Calculated properties

Within BEEF-vdW, Rb2AuCl (space group P4/mmm) is found to have an elastic constant C13 of 5.65 GPa, an elastic constant C33 of 31.09 GPa, an elastic constant C44 of 5.53 GPa, a Poisson's ratio (Hill average) of 0.262, a longitudinal speed of sound in a polycrystal of 2.259 km/s and a transverse speed of sound in a polycrystal of 1.282 km/s.
TiV2Cu (space group F-43m) was studied in hybrid DFT (HSE06) (remark: doubtful: it includes the strain energy of another functional's geometry), where its energy of formation equals 0.19 eV per atom.
Au3VTe4 (space group P-43m) was studied in DFT (r2SCAN) (remark: without LO-TO splitting), where its top optical phonon equals 248 cm⁻¹.
Y3PdZn2 (space group P4/mmm) was studied in hybrid DFT (HSE06), where its volume equals 22.6 Å³ per atom.
Ti2VSi2 (space group P4/mbm) was studied in hybrid DFT (HSE06), where its energy of formation equals -0.79 eV per atom.
Within DFT (PBEsol), Hf3ZrO8 (space group P2/m) is found to have a bulk modulus of 219 GPa.
double perovskite Ba2LuTaO6 was studied in PET-MAD-S 1.6 (machine-learned potential), where its volume equals 14.7 Å³ per atom.
Within SOGGA11, NaLaHfO4 (space group P4/nmm) (cell parameters taken from NaLaTiO4) is found to have a mean electronic relative permittivity of 3.991, a long-wavelength refractive index (mean over directions) of 1.998 and a birefringence (extraordinary less ordinary index) of -0.086.